La₂MgNbO₆ (P2₁/c) / r2SCAN / bulk modulus: 155 GPa
In2Te3 (P-3m1) / r2SCAN+rVV10 / bulk modulus: 30 GPa
Rh₂SnAs (P2₁/c) / r2SCAN / bulk modulus: 161 GPa
ScAu2In (Fm-3m) / r2SCAN+rVV10 / bulk modulus: 123 GPa
RbLaO2 (R-3m) / r2SCAN / bulk modulus: 71 GPa
TaZn₂Al (P4/mmm) / r2SCAN / bulk modulus: 145 GPa
Sc16RuMo7O48 (Fmmm) / r2SCAN / bulk modulus: 196 GPa
Cs2(OH)Cl (P21/m) / r2SCAN+rVV10 / bulk modulus: 18 GPa
IrCuZn (C2/m) / r2SCAN / bulk modulus: 204 GPa
Sr₂Cu(BO₃)₂ (P2₁/c) / r2SCAN+U / bulk modulus: 86 GPa
AlZr₆N₄ (Cmcm) / r2SCAN / bulk modulus: 189 GPa
Ga₁₆Sn₇OsO₃₂ (Cm) / r2SCAN / bulk modulus: 64 GPa